Computed values

lithium uranium telluride Li2UTe3 [C2/m], (0 1 0)-oriented surface, 12.7 Å thick by GGA-PBEsol => specific surface energy 0.85 J/m2
CaPtAs [Pmc21], (110) surface, 11.7 Å film by PET-OMat-S (machine-learned potential) => specific surface energy 0.91 J/m2
Zr3Mn2Zn [P4/mmm], (110) surface, 6.8 Å film by GGA-PBEsol => specific surface energy 1.96 J/m2
zirconium oxide Zr2O [Pnnm], (0 0 1)-oriented surface, 9.6 Å thick by GGA-PBEsol => specific surface energy 1.90 J/m2
niobium tungsten silicide Nb4WSi3 [I4/mcm], (1 0 0)-oriented surface, 9.9 Å thick by r²SCAN => specific surface energy 2.65 J/m2
Mg3Zn2 intermetallic [Immm], (1 0 0)-oriented surface, 8.8 Å thick by DFT-LDA => specific surface energy 1.00 J/m2
Ti6BP2 [P-62m], (10-10)-oriented surface, 22.6 Å thick by r2SCAN-L (remark: doubtful: it includes the strain energy of another functional's geometry) => specific surface energy 2.23 J/m2
Pb4MgS4Se [C2/m], (1 1 0)-oriented surface, 11.6 Å thick by r²SCAN => specific surface energy 0.41 J/m2
AuCa2O2Br [R-3m], (11-20)-oriented surface, 9.4 Å thick by MACE-MPA-0 (machine-learned potential) => specific surface energy 0.70 J/m2
Al2SbBi [I-42d], (1 1 0)-oriented surface, 8.8 Å thick by r2SCAN+rVV10 => specific surface energy 0.66 J/m2
YZn3 intermetallic [Pnma], (0 0 1)-oriented surface, 5.0 Å thick by BEEF-vdW (remark: doubtful: it includes the strain energy of another functional's geometry) => specific surface energy 1.21 J/m2
PdHg intermetallic [P213], (0 0 1)-oriented surface, 7.8 Å thick by r²SCAN => specific surface energy 0.75 J/m2
Ni3Al2 intermetallic [Fdd2], (1 0 0)-oriented surface, 6.3 Å thick by DFT-LDA (remark: doubtful: it includes the strain energy of another functional's geometry) => specific surface energy 2.27 J/m2
AlInNSb [P3m1], (11-20)-oriented surface, 5.8 Å thick by PET-OMAD-S (machine-learned potential) => specific surface energy 0.40 J/m2
Al2AsSb [P3m1], (11-20)-oriented surface, 8.3 Å thick by r²SCAN => specific surface energy 0.58 J/m2
Ge3SSeTe [Cm], (010) surface, 5.9 Å film by GGA-PBEsol => specific surface energy 0.43 J/m2